First-principles data

compound; case; theory; remark; result
rocksalt SrO/BaO (111) superlattice; P-3m1 symmetry, 2/1 cation layers per period, zero-stress geometry, a ≤ b ≤ c in pseudocubic notation, single-domain state at constant strain and 0 K; r2SCAN+rVV10 with PBEsol's Born charges and ε∞; not checked against measurements; "k value normal to the layers between fields of ±1 MV/cm 23.2; out-of-plane ΔP at E = 1 MV/cm 1.96 μC/cm²; stored energy density U at 1 MV/cm along the stacking direction 0.99 J/cm³"
layered Ruddlesden-Popper perovskite Ca2HfO4; (001) film at 0% biaxial strain, space group Pbca, the ideal Ruddlesden-Popper cell's axes a ≤ b, single domain at 0 K and fixed strain; r2SCAN+rVV10 with PBEsol's Born charges and ε∞; not checked against measurements; "effective out-of-plane k value over ±1 MV/cm 13.5; out-of-plane polarization change ΔP⊥ under an applied field of 1 MV/cm 1.11 μC/cm²; energy stored per unit volume at a through-thickness field of 1 MV/cm 0.55 J/cm³"
TiO2 (rutile); (111) film strained 50% of the way to the lattice of SnO2, space group Cc, the ideal rutile cell's axes a ≤ b, single domain at 0 K and fixed strain; r2SCAN+rVV10 with PBEsol's Born charges and ε∞; "this method missed its lab check; the cell is polar, so this may be a frozen ferroelectric's response; undoped rutile TiO2 comes out much too soft"; "effective out-of-plane k value over ±1 MV/cm 246; change in out-of-plane polarization from 0 to 1 MV/cm, for the stiffer sign of the field 18.04 μC/cm²; energy stored per unit volume at a through-thickness field of 1 MV/cm of the stiffer polarity 8.18 J/cm³"
rock-salt-structured MgO with Mg-site Be substitution (4 in 16 f.u.); monodomain at 0 K and constant strain, one unstressed quasi-random configuration, SG P1, pseudocubic lattice parameters a ≤ b ≤ c; GGA-PBEsol; "not checked against measurements; r2SCAN+rVV10 misses the rise in permittivity seen in real (Be,Mg)O films"; "large-signal permittivity along c over ±1 MV/cm 10.6; field-induced polarization at 1 MV/cm along c (stiffer field polarity) 0.85 μC/cm²; stored energy density at 1 MV/cm along c (stiffer field polarity) 0.42 J/cm³; polarization change ΔP from 0 to 1 MV/cm along the softer of the ±c directions 0.85 μC/cm²; energy stored per unit volume at 1 MV/cm with the field along c in the more easily polarised sense 0.43 J/cm³"
layered Ruddlesden-Popper perovskite Sr3Ti2O7; single-domain (001) film, 0% epitaxial strain, I4/mmm phase, parent Ruddlesden-Popper axes a ≤ b, T = 0 K, fixed strain; GGA-PBEsol; the same calculation in r2SCAN+rVV10 missed its lab check; "effective out-of-plane k value over ±1 MV/cm 29.5; out-of-plane polarization change ΔP⊥ under an applied field of 1 MV/cm 2.52 μC/cm²; energy stored per unit volume at a through-thickness field of 1 MV/cm 1.26 J/cm³"
perovskite-phase SrTiO3 with Zr occupying 1 of the Ti sites in 4 formula units; (001) thin film at an equibiaxial strain of +2%, P1 phase, pseudocubic coordinates with a ≤ b, single-domain response at fixed strain and 0 K; r2SCAN+rVV10 with PBEsol's Born charges and ε∞; "this method missed its lab check; for one orientation of the dopants; seems to include a switch that may be irreversible; the cell is polar, so this may be a frozen ferroelectric's response; omits the quantum motion that keeps real SrTiO3 non-polar"; "effective out-of-plane k value over ±1 MV/cm 159; change in out-of-plane polarization from 0 to 1 MV/cm, for the stiffer sign of the field 4.92 μC/cm²; energy stored per unit volume at a through-thickness field of 1 MV/cm of the stiffer polarity 2.28 J/cm³"
TiO2 (rutile); (101) film strained 25% of the way to the lattice of RhO2, space group P21/c, the ideal rutile cell's axes, single domain at 0 K and fixed strain; r2SCAN+rVV10 with PBEsol's Born charges and ε∞; "this method missed its lab check; undoped rutile TiO2 comes out much too soft"; "effective out-of-plane k value over ±1 MV/cm 265; out-of-plane polarization change ΔP⊥ under an applied field of 1 MV/cm 23.39 μC/cm²; energy stored per unit volume at a through-thickness field of 1 MV/cm 10.13 J/cm³"
perovskite-phase SrTiO3 with Hf occupying 1 of the Ti sites in 4 formula units; (001) thin film at an equibiaxial strain of -2%, P4 phase, pseudocubic coordinates with a ≤ b, single-domain response at fixed strain and 0 K; LDA; "the same calculation in r2SCAN+rVV10 missed its lab check; for one orientation of the dopants; the cell is polar, so this may be a frozen ferroelectric's response; omits the quantum motion that keeps real SrTiO3 non-polar"; "effective out-of-plane k value over ±1 MV/cm 43.1; change in out-of-plane polarization from 0 to 1 MV/cm, for the stiffer sign of the field 3.46 μC/cm²; energy stored per unit volume at a through-thickness field of 1 MV/cm of the stiffer polarity 1.70 J/cm³"
perovskite (SrTiO3)_8 containing 1 Sr-site Y and 1 Ti-site Al; monodomain at 0 K and constant strain, one unstressed quasi-random configuration, SG P1, pseudocubic lattice parameters a ≤ b ≤ c; r2SCAN+rVV10 with PBEsol's Born charges and ε∞; "this method missed its lab check; the cell is polar, so this may be a frozen ferroelectric's response; omits the quantum motion that keeps real SrTiO3 non-polar"; "εr along a between E = −1 and +1 MV/cm 136; polarization change ΔP along a under 1 MV/cm applied in the dielectrically stiffer sense 10.03 μC/cm²; energy-storage density W at E = 1 MV/cm (E ∥ a, stiffer sense) 4.14 J/cm³; induced polarization along the a axis at 1 MV/cm for the softer field polarity 13.79 μC/cm²; energy stored per unit volume at 1 MV/cm along a, in the more easily polarised sense 5.36 J/cm³"
BaTiO3 perovskite (1 Ti_Ba + 1 Ba vacancy per 8 f.u.); minimum-energy configuration among those sampled, fully optimized, Pm symmetry, a ≤ b ≤ c in pseudocubic notation, monodomain, clamped-cell response at 0 K; r2SCAN+rVV10 with PBEsol's Born charges and ε∞; "this method missed its lab check; the cell is polar, so this may be a frozen ferroelectric's response"; "εr along a between E = −1 and +1 MV/cm 59.7; ΔPa at E = 1 MV/cm 5.20 μC/cm²; dielectric energy density under a field of 1 MV/cm applied along a 2.04 J/cm³"
layered Ruddlesden-Popper perovskite Sr2HfO4; (001) film at -2% biaxial strain, space group Pbca, the ideal Ruddlesden-Popper cell's axes a ≤ b, single domain at 0 K and fixed strain; r2SCAN+rVV10 with PBEsol's Born charges and ε∞; not checked against measurements; "effective out-of-plane k value over ±1 MV/cm 13.8; out-of-plane polarization change ΔP⊥ under an applied field of 1 MV/cm 1.13 μC/cm²; energy stored per unit volume at a through-thickness field of 1 MV/cm 0.56 J/cm³"
TiO2 (rutile); (101) film strained 25% of the way to the lattice of IrO2, space group P21/c, the ideal rutile cell's axes, single domain at 0 K and fixed strain; LDA; "the same calculation in r2SCAN+rVV10 missed its lab check; undoped rutile TiO2 comes out much too soft"; "effective out-of-plane k value over ±1 MV/cm 234; out-of-plane polarization change ΔP⊥ under an applied field of 1 MV/cm 20.63 μC/cm²; energy stored per unit volume at a through-thickness field of 1 MV/cm 9.35 J/cm³"
TiO2 (rutile); (101) film at +2% biaxial strain, space group P1, the ideal rutile cell's axes, single domain at 0 K and fixed strain; r2SCAN+rVV10 with PBEsol's Born charges and ε∞; "this method missed its lab check; its symmetry isn't settled; undoped rutile TiO2 comes out much too soft"; "effective out-of-plane k value over ±1 MV/cm 342; change in out-of-plane polarization from 0 to 1 MV/cm, for the stiffer sign of the field 30.05 μC/cm²; energy stored per unit volume at a through-thickness field of 1 MV/cm of the stiffer polarity 15.79 J/cm³"
layered Ruddlesden-Popper perovskite Ba4Zr3O10; stress-free, space group Cmce, the ideal Ruddlesden-Popper cell's axes a ≤ b, single domain at 0 K and fixed strain; GGA-PBEsol; "not checked against measurements; its symmetry isn't settled"; "b-axis relative permittivity between −1 and +1 MV/cm 52.7; P(1 MV/cm) − P(0) along b 4.58 μC/cm²; stored energy density U under an electric field of 1 MV/cm along b 2.28 J/cm³"
rutile cell of 8 TiO2 formula units with substitution of 1 Al for Ti and 1 F for O; clamped single-domain crystal at 0 K, lowest-energy atomic arrangement found, optimized at zero stress, space group Cm, referred to ideal rutile axes a ≤ b; LDA; "the same calculation in r2SCAN+rVV10 missed its lab check; undoped rutile TiO2 comes out much too soft"; "large-signal permittivity along c over ±1 MV/cm 108; field-induced polarization at 1 MV/cm along c (stiffer field polarity) 9.15 μC/cm²; stored energy density at 1 MV/cm along c (stiffer field polarity) 4.38 J/cm³; polarization change ΔP from 0 to 1 MV/cm along the softer of the ±c directions 9.83 μC/cm²; energy stored per unit volume at 1 MV/cm with the field along c in the more easily polarised sense 4.83 J/cm³"
perovskite CaZrO3; (111) film at -2% biaxial strain, space group P21/c, pseudocubic axes a ≤ b ≤ c, single domain at 0 K and fixed strain; LDA; not checked against measurements; "effective out-of-plane k value over ±1 MV/cm 35.8; out-of-plane polarization change ΔP⊥ under an applied field of 1 MV/cm 3.08 μC/cm²; energy stored per unit volume at a through-thickness field of 1 MV/cm 1.55 J/cm³"